Calculated properties

CoAsS (P213); DFT-r2SCAN; lowest optical phonon at the zone centre (negative if imaginary): 165.6 cm⁻¹; mean lattice thermal conductivity at 300 K: 29.41 W/(m K); mean lattice thermal conductivity at 300 K with a single isotope of each element: 29.54 W/(m K)
Ba₄PoTe₃ (Pm-3m, No. 221), +2.4% equibiaxial strain in (001); r2SCAN+D4; lowest optical phonon at the zone centre (negative if imaginary): 37.97 cm⁻¹; mean electronic relative permittivity: 5.383; long-wavelength refractive index (mean over directions): 2.320
Zr₂GeC (R3m, No. 160); DFT-r2SCAN; lowest optical phonon at the zone centre (negative if imaginary): 99.87 cm⁻¹
PtSBr2 (P21/m), +2% biaxial strain in the (100) plane, other dimensions held; DFT (LDA); lowest optical phonon at the zone centre (negative if imaginary): 44.93 cm⁻¹
beta-arsenic tritelluride (R-3m, No. 166); DFT (LDA); lowest optical phonon at the zone centre (negative if imaginary): 53.50 cm⁻¹
Zn₄PbTe₅ (Imm2, No. 44); DFT-r2SCAN; lowest optical phonon at the zone centre (negative if imaginary): 20.62 cm⁻¹
Ti4Ni4In2BiSb (I-4), -1.5% biaxial strain in the (001) plane; HSEsol; lowest optical phonon at the zone centre (negative if imaginary): 96.70 cm⁻¹
NaSrP (F-43m); PBEsol+D3; lowest optical phonon at the zone centre (negative if imaginary): 163.9 cm⁻¹
antiperovskite tetracobalt nitride, -1.5% equibiaxial strain in (111); DFT-PBEsol; lowest optical phonon at the zone centre (negative if imaginary): 104.8 cm⁻¹
InRh₂Ru (Fm-3m, No. 225); MACE-MPA-0 (machine-learned potential); lowest optical phonon at the zone centre (negative if imaginary): 68.52 cm⁻¹
ZrHf₂GeO₈ (I-4, No. 82); PBEsol0; lowest optical phonon at the zone centre (negative if imaginary): 113.2 cm⁻¹
SnSiC (Cm, No. 8), at the lattice parameters of GeSiC; MACE-MPA-0 (machine-learned potential) (remark: doubtful: it relaxed to a cell whose proportions differ from the given one's by over 8%); lowest optical phonon at the zone centre (negative if imaginary): 47.72 cm⁻¹
sulfur (C2/m, No. 12); HSE06+D3(BJ); lowest optical phonon at the zone centre (negative if imaginary): -124.6 cm⁻¹
molybdenum diphosphide (C2/m, No. 12), -1.5% equibiaxial strain in (001); DFT-PBEsol; lowest optical phonon at the zone centre (negative if imaginary): 192.8 cm⁻¹
lithium antimonide (Fm-3m, No. 225), +3.6% shear deformation between [110] and [001]; DFT-HSE06; lowest optical phonon at the zone centre (negative if imaginary): 150.6 cm⁻¹
InCoIrTi (F-43m, No. 216); SevenNet-l3i5 (machine-learned potential); lowest optical phonon at the zone centre (negative if imaginary): 64.74 cm⁻¹
Cd₃HgSTe₃ (R3m, No. 160); PET-OMAD-S+D3(BJ) (machine-learned potential); lowest optical phonon at the zone centre (negative if imaginary): 15.82 cm⁻¹
SnIrScMg (F-43m, No. 216); PET-OMat-S (machine-learned potential); lowest optical phonon at the zone centre (negative if imaginary): 112.7 cm⁻¹; mean lattice thermal conductivity at 300 K: 3.005 W/(m K); mean lattice thermal conductivity at 300 K with a single isotope of each element: 3.023 W/(m K)
Hg2Mg4SeTe5 (P3m1), -1.6% uniaxial strain along [11-20]; DFT-r2SCAN; lowest optical phonon at the zone centre (negative if imaginary): 15.57 cm⁻¹
niobium ditelluride (R3m, No. 160); r2SCAN+rVV10; lowest optical phonon at the zone centre (negative if imaginary): 100.0 cm⁻¹
V₄NbHf (F-43m, No. 216); DFT-HSE06; lowest optical phonon at the zone centre (negative if imaginary): 95.20 cm⁻¹
CuYP (P-6m2, No. 187); SevenNet-0 (machine-learned potential); lowest optical phonon at the zone centre (negative if imaginary): 67.00 cm⁻¹
Ga₂AsSb (Cm, No. 8), -3% [100] uniaxial strain; PET-OMat-S (machine-learned potential); lowest optical phonon at the zone centre (negative if imaginary): 41.80 cm⁻¹
Cu₂SrTe₂ (P-3m1, No. 164); DFT-HSE06; lowest optical phonon at the zone centre (negative if imaginary): 41.54 cm⁻¹